compound	system	functional	remark	kinetic energy of the scattered Kr [eV]	final-to-initial energy ratio of scattered Kr [%]
initially clean buckled-dimer Si(100)-p(2×2) with 13.5 F atoms added per nm²	one impact of a neutral 25 eV Kr atom, θi = 0°, b = 0.72 Å from F at +1.0 Å and 1.81 Å from Si at −0.2 Å relative to the top, T_slab = 0 K	r²SCAN molecular dynamics	not checked against measurements; the total energy wasn't well conserved; one trajectory, not a mean	2.11	8.4